DFT results

Task: estimate the PBEsol result for the Pd3Si-terminated Fe2P-type Pd2Si(0001) / 7 atomic planes of Ta-terminated rock-salt TaN(111) / Pd3Si-terminated Fe2P-type Pd2Si(0001) junction (listed from the bottom up, matched at 1:4:1 surface cells, strained by up to 2.7%, each crystal's close-packed rows turned from the last one's by 9° then 9°, the two leads aligned) (remark: the same calculation in r2SCAN missed its lab check; an idealized interface; a layer is distorted or partly rebuilt; a lower structure may exist).
Answer: work of adhesion between the lower Pd<sub>2</sub>Si and the TaN 4.38 J/m2 and work of adhesion, TaN and upper Pd<sub>2</sub>Si 4.38 J/m2

Task: estimate the PBEsol result for the Si-terminated fluorite CoSi2(111) / 3 atomic planes of Ta-terminated rock-salt TaN(111) / Si-terminated fluorite CoSi2(111) junction (bottom-to-top order, 9:13:9 commensurate interface supercell (surface cells per layer), max. strain 0.4%, layer-to-layer twist of close-packed rows 14°, then 14°, top and bottom electrodes aligned) (remark: the same calculation in r2SCAN missed its lab check; an idealized interface).
Answer: work of adhesion between the lower CoSi<sub>2</sub> and the TaN 4.10 J/m2